1. In4S3 [C2/m, No. 12]: r2SCAN theoretical density 4.88 g/cm³, energy relative to competing phases 26 meV per atom, energy of cohesion 3.22 eV per atom
2. VCrMn2Fe2Ge2 [R3m]: revTPSS (remark: the magnetic order is undecided) max. atomic moment 1.20 μB, magnetic polarization J 0.14 T, magnitude of the spin polarisation of the Fermi-level density of states 88 %, lowest energy among non-FM spin configurations, referenced to FM -1 meV per magnetic atom
3. LaPd4Au7Hg [Imm2]: r2SCAN magnetization M 0.00 μ_B/atom
4. ZnB4P4 [R3m, No. 160]: r2SCAN mean atomic volume 12.4 Å³/atom
5. Mn7Ni4Al5 [P-43m]: r2SCAN magnetization M 0.17 μ_B/atom
6. Ag3PS4 [I-42m]: r2SCAN theoretical density 4.62 g/cm³, energy relative to competing phases 14 meV per atom, energy of cohesion 3.23 eV per atom
7. CoZn(221) surface [C2221, No. 20]: r2SCAN specific surface energy 1.82 J/m2
8. half-Heusler MgCuSn: PBEsol shear modulus 39 GPa, Young's modulus 100 GPa